Computed values

At the PBEsol+DMFT level, orthorhombic Ni5Sn [Cmmm, No. 65] shows a largest long-lived d-shell local moment in the paramagnetic state of 0.192 Bohr magnetons, a maximum instantaneous local moment of a d shell of 1.014 Bohr magnetons and a mass enhancement factor of 1.816.
At the PBEsol+DMFT level, orthorhombic Hf3NbPd8 [Immm, No. 71] shows a largest long-lived d-shell local moment in the paramagnetic state of 0.124 Bohr magnetons, a maximum instantaneous local moment of a d shell of 1.709 Bohr magnetons and a mass enhancement factor of 1.027.
At the PBEsol+DMFT level, AlB2-type vanadium diboride [P6/mmm, No. 191] shows a largest long-lived d-shell local moment in the paramagnetic state of 0.134 Bohr magnetons, a maximum instantaneous local moment of a d shell of 1.762 Bohr magnetons and a mass enhancement factor of 1.191.
According to PBEsol+DMFT, VP4 [C2/m] has a largest long-lived d-shell local moment in the paramagnetic state of 0.474 Bohr magnetons, a maximum instantaneous local moment of a d shell of 1.897 Bohr magnetons and a mass enhancement factor of 1.465.
At the PBEsol+DMFT level, tetragonal NiRu [P4/mmm, No. 123] shows a largest long-lived d-shell local moment in the paramagnetic state of 0.212 Bohr magnetons, a maximum instantaneous local moment of a d shell of 1.584 Bohr magnetons and a mass enhancement factor of 1.389.
According to PBEsol+DMFT, orthorhombic cobalt monoboride [Pnma, No. 62] (+3% (010) biaxial strain) has a largest long-lived d-shell local moment in the paramagnetic state of 0.088 Bohr magnetons, a maximum instantaneous local moment of a d shell of 1.420 Bohr magnetons and a mass enhancement factor of 1.326.
At the PBEsol+DMFT level, cubic AlCoSi [F-43m, No. 216] shows a largest long-lived d-shell local moment in the paramagnetic state of 0.108 Bohr magnetons, a maximum instantaneous local moment of a d shell of 1.288 Bohr magnetons and a mass enhancement factor of 1.197.
According to PBEsol+DMFT, tetragonal BiHf2SbTi2 [I4mm, No. 107] has a largest long-lived d-shell local moment in the paramagnetic state of 0.298 Bohr magnetons, a maximum instantaneous local moment of a d shell of 1.676 Bohr magnetons and a mass enhancement factor of 1.258.
At the PBEsol+DMFT level, cubic CoMn2Sn [F-43m, No. 216] (-1.2% uniaxial strain parallel to [111]) shows a largest long-lived d-shell local moment in the paramagnetic state of 3.546 Bohr magnetons and a maximum instantaneous local moment of a d shell of 3.699 Bohr magnetons.
At the PBEsol+DMFT level, Ni3Sn-type InNi3 (+1.5% (11-20) biaxial strain) shows a largest long-lived d-shell local moment in the paramagnetic state of 0.197 Bohr magnetons, a maximum instantaneous local moment of a d shell of 1.006 Bohr magnetons and a mass enhancement factor of 1.903.
According to PBEsol+DMFT, FeCd3Se4 [P-42m] has a largest long-lived d-shell local moment in the paramagnetic state of 3.799 Bohr magnetons and a maximum instantaneous local moment of a d shell of 3.832 Bohr magnetons.
According to PBEsol+DMFT, TiNbGe2Si2 [F222] has a largest long-lived d-shell local moment in the paramagnetic state of 0.083 Bohr magnetons, a maximum instantaneous local moment of a d shell of 1.717 Bohr magnetons and a mass enhancement factor of 1.083.
At the PBEsol+DMFT level, MoIrNiZn [I-4m2] (on the lattice of TaIrNiZn) shows a largest long-lived d-shell local moment in the paramagnetic state of 0.254 Bohr magnetons, a maximum instantaneous local moment of a d shell of 1.779 Bohr magnetons and a mass enhancement factor of 1.399.
At the PBEsol+DMFT level, monoclinic Cr5Re [P2/m, No. 10] shows a largest long-lived d-shell local moment in the paramagnetic state of 0.333 Bohr magnetons, a maximum instantaneous local moment of a d shell of 2.056 Bohr magnetons and a mass enhancement factor of 1.316.
According to PBEsol+DMFT, hexagonal FeNi5 [P-6m2, No. 187] has a largest long-lived d-shell local moment in the paramagnetic state of 1.961 Bohr magnetons and a maximum instantaneous local moment of a d shell of 2.453 Bohr magnetons.
According to PBEsol+DMFT, trigonal CoInNi2Pd [P3m1, No. 156] has a largest long-lived d-shell local moment in the paramagnetic state of 1.682 Bohr magnetons and a maximum instantaneous local moment of a d shell of 1.897 Bohr magnetons.
At the PBEsol+DMFT level, VAu2 [Cmcm] shows a largest long-lived d-shell local moment in the paramagnetic state of 2.308 Bohr magnetons and a maximum instantaneous local moment of a d shell of 2.784 Bohr magnetons.
According to PBEsol+DMFT, cubic AlFeNiTa [F-43m, No. 216] (cell parameters taken from TaFeIrAl) has a largest long-lived d-shell local moment in the paramagnetic state of 0.928 Bohr magnetons, a maximum instantaneous local moment of a d shell of 1.880 Bohr magnetons and a mass enhancement factor of 2.059.
According to PBEsol+DMFT, orthorhombic CN2Nb3Ru [Imm2, No. 44] has a largest long-lived d-shell local moment in the paramagnetic state of 0.092 Bohr magnetons, a maximum instantaneous local moment of a d shell of 1.653 Bohr magnetons and a mass enhancement factor of 1.127.
According to PBEsol+DMFT, orthorhombic N4Ti5Zr3 [Imm2, No. 44] has a largest long-lived d-shell local moment in the paramagnetic state of 0.099 Bohr magnetons, a maximum instantaneous local moment of a d shell of 1.544 Bohr magnetons and a mass enhancement factor of 1.134.
According to PBEsol+DMFT, hexagonal Pd3Pt [P-6m2, No. 187] (cell parameters taken from PtAu3) has a largest long-lived d-shell local moment in the paramagnetic state of 0.138 Bohr magnetons, a maximum instantaneous local moment of a d shell of 0.733 Bohr magnetons and a mass enhancement factor of 1.208.
According to PBEsol+DMFT, NiCuSn4 [P4/mmm] has a largest long-lived d-shell local moment in the paramagnetic state of 0.045 Bohr magnetons, a maximum instantaneous local moment of a d shell of 0.950 Bohr magnetons and a mass enhancement factor of 1.075.
At the PBEsol+DMFT level, orthorhombic AuCo2Fe2Ti [Imm2, No. 44] (-1% (001) biaxial strain) shows a largest long-lived d-shell local moment in the paramagnetic state of 1.779 Bohr magnetons and a maximum instantaneous local moment of a d shell of 2.333 Bohr magnetons.
According to PBEsol+DMFT, LuCr2Si2 [I4/mmm] has a largest long-lived d-shell local moment in the paramagnetic state of 1.088 Bohr magnetons, a maximum instantaneous local moment of a d shell of 2.251 Bohr magnetons and a mass enhancement factor of 2.148.